First-principles data

According to HSE06, Ca2 Eu1 Sn4 in Immm has a calculated band gap of 0.00 eV.

At the HSE06 level, a neutral Al vacancy (next to 9 Al and 2 Mn) in MnCoAl12 in Amm2 (28-atom cell) shows a density of states within about 0.4 eV of the Fermi level of 0.250 states/eV per atom.